Compound; System; Functional; Remark; E_vac(after adsorption) − E_vac(before adsorption) [eV]
Si2H6 on Si(100)(2×1) with a single OH and a single H on each dimer, the OH groups aligned on one side of the row; associative (non-dissociative) adsorption at 0.85 nm⁻²; r2SCAN+rVV10; at best metastable, as a reacted form is lower in r2SCAN+rVV10; 0.11